Simulation summary

Sr2Mg2ZnAu3Ga4 in Cm / r²SCAN / average nearest-neighbor distance around Zn (CN = 3) 2.538 Å / average nearest-neighbor distance around Au (CN = 3) 2.574 Å
monoclinic Ba3ZnInGe2 (barium zinc indium germanide) in C2/c / r²SCAN / average nearest-neighbor distance around Zn (CN = 3) 2.607 Å / average nearest-neighbor distance around In (CN = 3) 2.730 Å
Sr2Mg2ZnCu3Si4 in Cm / GGA-PBEsol / average nearest-neighbor distance around Zn (CN = 3) 2.442 Å / average nearest-neighbor distance around Cu (CN = 3) 2.407 Å